DFT results

Crystal; Case; Functional; Remark; Fermi-contact hyperfine coupling a for silicon-29 [MHz]; A_dip(²⁹Si) (A∥ = A_iso + 2A_dip) [MHz]
cubic yttrium(III) oxide; complex formed by substitutional aluminum on the yttrium site and substitutional silicon on the yttrium site (Al_{Y}–Si_{Y}), charge 0, spin 1/2, on the Y site with 6 O at a mean 2.28 Å and the Y site with 6 O at a mean 2.28 Å, about C1 symmetry, nucleus: Si with 4 O at 1.66 to 1.69 Å, part of the defect, 3.81 Å from the atom with the most spin; HSE06 hybrid DFT; "this charge is never the stable one; the isotropic part lacks core polarization"; -18.4; -0.68